With PBEsol, we obtain for monoclinic SnPbCaSrO6 (Pc) a formation energy of -2.06 eV/atom.
With BLYP, we obtain for tetragonal GeSi4C5 (I-4m2) (remark: doubtful: it includes the strain energy of another functional's geometry) a formation energy of -0.14 eV/atom.
With BLYP, we obtain for hexagonal SnNi2Sb (P-6m2) a formation energy of -0.16 eV/atom.
With LDA, we obtain for Mg2Cd5Te7 (Imm2) (remark: doubtful: it includes the strain energy of another functional's geometry) a formation energy of -0.49 eV/atom.
Calculations on Na2YScS4 (P-3m1) with r2SCAN yield a formation energy of -2.06 eV/atom.
Calculations on trigonal Al8YCa3 (P3m1) with HSE06 (remark: doubtful: it includes the strain energy of another functional's geometry) yield a formation energy of -0.37 eV/atom.
With AM05, we obtain for MnCo4Cd2In (Pmmm) (remark: doubtful: it includes the strain energy of another functional's geometry) a formation energy of 0.28 eV/atom.
Calculations on monoclinic ZnMgSe2 (Cm) with r²SCAN+D3(BJ)-ATM (remark: doubtful: it includes the strain energy of another functional's geometry) yield a formation energy of -1.13 eV/atom.
Calculations on monoclinic Sb2SeSTe (Cc) with WC (remark: doubtful: it includes the strain energy of another functional's geometry) yield a formation energy of -0.09 eV/atom.
Calculations on cubic AlIrRuTi (F-43m) with rev-vdW-DF2 yield a formation energy of -0.96 eV/atom.
With HSE06, we obtain for orthorhombic SnSiO4 (P2221) a formation energy of -2.10 eV/atom.
Calculations on monoclinic Bi2MgO4 (C2/m) with LDA (remark: doubtful: it includes the strain energy of another functional's geometry) yield a formation energy of -1.93 eV/atom.
With AM05, we obtain for orthorhombic AlZn2AuLa (Imm2) (remark: doubtful: it includes the strain energy of another functional's geometry) a formation energy of -0.47 eV/atom.
With r²SCAN+D3(BJ)+SOC, we obtain for ZrIrSb (F-43m) a formation energy of -1.10 eV/atom.
With PET-OMat-S (machine-learned potential), we obtain for trigonal B6P2AsSb3 (P3m1) a formation energy of 0.18 eV/atom.
With LDA, we obtain for tetragonal PtPd2Sc3 (P4/mmm) (remark: doubtful: it includes the strain energy of another functional's geometry) a formation energy of -1.00 eV/atom.
With PBEsol, we obtain for trigonal strontium aluminosilicate (P-3) a formation energy of -3.09 eV/atom.
With PBEsol, we obtain for cubic Sn3AlPd2 (Pn-3m) a formation energy of -0.45 eV/atom.
With LDA, we obtain for Na2TlPSe4 (I-42m) a formation energy of -0.55 eV/atom.
Calculations on KAuC2 (P4/mmm) with PBEsol yield a formation energy of 0.25 eV/atom.
Calculations on CaAl2Ga2O7 (P-1) with PBEsol yield a formation energy of -2.61 eV/atom.
With HSE06, we obtain for rhombohedral PtPdBr6 (R-3) (remark: doubtful: a missing or small moment may come from starting with too little spin, or none) a formation energy of -0.27 eV/atom.
With PBEsol, we obtain for tetragonal GePtO4 (I41md) a formation energy of -1.16 eV/atom.
Calculations on triclinic NbTaGa2Ba2O10 (P-1) with r2SCAN yield a formation energy of -2.86 eV/atom.